First-principles data

Sc2TeS (P63/mmc) (-3.6% biaxial strain in the (0001) plane, other dimensions held) was studied in OFR2, where its density of states within about 0.2 eV of the Fermi level equals 0.283 states/eV per atom, its energy relative to the unstrained cell equals 36.13 meV/atom and its mean in-plane stress, positive in tension equals -8.379 GPa. Within TM, TaV2SiC4 (P3m1) (-2% biaxial strain in the (10-10) plane) is found to have a density of states within about 0.2 eV of the Fermi level of 0.584 states/eV per atom. tetragonal TaNi3 (+2.4% biaxial strain in the (100) plane) was studied in PBEsol, where its density of states within about 0.2 eV of the Fermi level equals 0.384 states/eV per atom, its mean Fermi velocity equals 4.280 10⁵ m/s, its energy relative to the unstrained cell equals 11.40 meV/atom and its mean in-plane stress, positive in tension equals 6.156 GPa. Within LDA, Sc2HfN2 (R-3m) is found to have a density of states within about 0.2 eV of the Fermi level of 0.511 states/eV per atom. Within HSE12s, PdNb2S4Se2 (C2/m) (+0.5% uniaxial strain along [010]) is found to have a density of states within about 0.2 eV of the Fermi level of 0.137 states/eV per atom. Within HSE06, CaRhZn (Imma) is found to have a density of states within about 0.2 eV of the Fermi level of 0.346 states/eV per atom. MnCo2Sn (Fm-3m) (-1.5% biaxial strain in the (001) plane) was studied in HSE06, where its density of states within about 0.2 eV of the Fermi level equals 0.596 states/eV per atom, its spin polarisation near the Fermi level equals -62.04 % and its largest spin moment on one atom equals 4.082 μB. In experiments on unstrained MnCo2Sn (L2_1, Fm-3m), the ordered moment is 3.6 μB (for Mn). Within r2SCAN+rVV10, Hf3ZrN4 (Pmm2) is found to have a density of states within about 0.2 eV of the Fermi level of 0.255 states/eV per atom. LaMo2Sn2C (P4/mmm) was studied in LDA, where its density of states within about 0.2 eV of the Fermi level equals 0.684 states/eV per atom. Rh2In3 (P-3m1) (at 8 GPa) was studied in vdW-DF-cx, where its density of states within about 0.2 eV of the Fermi level equals 0.606 states/eV per atom. CaAlAs (I4/mmm) was studied in PBEsol, where its density of states within about 0.2 eV of the Fermi level equals 0.463 states/eV per atom. CaCuNiP2 (I-4m2) was studied in optB88-vdW, where its density of states within about 0.2 eV of the Fermi level equals 0.274 states/eV per atom. Within LDA, SrCaMgGa (F-43m) is found to have a density of states within about 0.2 eV of the Fermi level of 0.626 states/eV per atom and a mean Fermi velocity of 4.899 10⁵ m/s. Within AM05, VRuIr6 (P4/mmm) is found to have a density of states within about 0.2 eV of the Fermi level of 0.859 states/eV per atom. TiPt2Se4Te2 (P-3m1) (+2% uniaxial strain along [11-20]) was studied in v2-sregTM, where its density of states within about 0.2 eV of the Fermi level equals 0.348 states/eV per atom, its spin polarisation near the Fermi level equals 55.13 % and its largest spin moment on one atom equals 0.254 μB. Within r²SCAN, IrSi (P4/nmm) is found to have a density of states within about 0.2 eV of the Fermi level of 0.557 states/eV per atom and a mean Fermi velocity of 5.485 10⁵ m/s. ZrTi3Cu4 (P4mm) (on the lattice of ZrTi3Au4) was studied in WC, where its density of states within about 0.2 eV of the Fermi level equals 0.740 states/eV per atom. Within TM, Ti2MoNi (P4/mmm) is found to have a density of states within about 0.2 eV of the Fermi level of 0.957 states/eV per atom. Zn3Si (Pmm2) (on the lattice of Cu3Si) was studied in HSE06, where its density of states within about 0.2 eV of the Fermi level equals 0.263 states/eV per atom and its mean Fermi velocity equals 11.55 10⁵ m/s. LuZn2In (Fm-3m) was studied in r2SCAN+SOC, where its density of states within about 0.2 eV of the Fermi level equals 0.213 states/eV per atom and its mean Fermi velocity equals 5.797 10⁵ m/s. orthorhombic NiGe (Pnma) (-0.8% biaxial strain in the (010) plane) was studied in PBEsol, where its density of states within about 0.2 eV of the Fermi level equals 0.298 states/eV per atom, its energy relative to the unstrained cell equals 0.551 meV/atom and its mean in-plane stress, positive in tension equals -1.106 GPa. Within LDA, Nb5Pb (Cmmm) is found to have a density of states within about 0.2 eV of the Fermi level of 0.846 states/eV per atom. Within WC, ZrMoNiSi3 (Amm2) is found to have a density of states within about 0.2 eV of the Fermi level of 0.473 states/eV per atom. Within r²SCAN, Ca2AuMg (P4/mmm) is found to have a density of states within about 0.2 eV of the Fermi level of 0.767 states/eV per atom, a mean Fermi velocity of 5.126 10⁵ m/s, a Drude plasma energy (mean over directions) of 5.323 eV, a Drude plasma energy (in the basal plane) of 5.489 eV, a Drude plasma energy (along c) of 4.975 eV and a resistivity times mean free path, ρλ (mean over directions) of 11.96 10⁻¹⁶ Ω m². Within HISS, MoTiCN (P2/m) is found to have a density of states within about 0.2 eV of the Fermi level of 0.278 states/eV per atom. Within SCAN+rVV10, In2AlN2Sb (P3m1) (remark: doubtful) is found to have a density of states within about 0.2 eV of the Fermi level of 0.227 states/eV per atom. LaPtZnAl2 (I4mm) (on the lattice of SrPtZnAl2) was studied in r2SCAN+D3(BJ)-ATM, where its density of states within about 0.2 eV of the Fermi level equals 0.530 states/eV per atom. WMo (P21/m) was studied in AM05, where its density of states within about 0.2 eV of the Fermi level equals 0.535 states/eV per atom, its mean Fermi velocity equals 7.323 10⁵ m/s and its energy relative to the Cmmm structure equals 0.70 meV/atom. Sc3NiCu2 (Cmmm) (+3% biaxial strain in the (001) plane) was studied in r²SCAN, where its density of states within about 0.2 eV of the Fermi level equals 0.664 states/eV per atom and its mean in-plane stress, positive in tension equals 4.376 GPa. Within LDA, Hf3TaCN3 (Pm-3m) is found to have a density of states within about 0.2 eV of the Fermi level of 0.290 states/eV per atom. Within vdW-DF-cx, PdAu (R-3m) is found to have a density of states within about 0.2 eV of the Fermi level of 0.691 states/eV per atom and a mean Fermi velocity of 4.844 10⁵ m/s. Ta3VC2 (Pm) (on the lattice of Ta3NbC2) was studied in PBEsol, where its density of states within about 0.2 eV of the Fermi level equals 0.346 states/eV per atom, its Drude plasma energy (mean over directions) equals 2.871 eV and its resistivity times mean free path, ρλ (mean over directions) equals 24.23 10⁻¹⁶ Ω m².